Sc3MgRu2 (P4/mmm) by PBEsol => a 3.2071 Å, c-axis length 10.7428 Å
tantalum disilicide (TaSi$_{2}$) (P6$_{2}$22, hexagonal), Si on Ta's site paired with one Ta vacancy by r2SCAN (remark: not checked against measurements; a lower path may exist) => in-plane migration volume ΔV$_{m}$ (basal plane) 11.5 Å³, harmonic TST attempt frequency (Vineyard) for basal-plane hops 21 THz, modulus of the saddle-point imaginary phonon frequency for migration perpendicular to the c axis 2.5 THz
Ru(0001) with no preadsorbed species, gain peak (mostly the antisymmetric N-C stretch of CH3 bonded to N) in the infrared difference spectrum (after less before, reacting groups only, field normal to the surface, 20 cm-1 line width) of the step Hf(NMe2)4 → Hf(NMe2)3* + NMe2*, supercell cross-section 1.0 nm² by r2SCAN+rVV10 (remark: such values missed their lab check in r2SCAN+rVV10; the product may have lower forms) => harmonic vibrational wavenumber ν̃ 1170 cm^-1
reaction NHCl$_{2}$⁺(g) → NHCl⁺(g) + Cl(g) by ωB97M-V//ωB97X-D3(BJ) (remark: not checked against measurements; a ground state's spin is unsure) => dissociation energy D_0 3.00 eV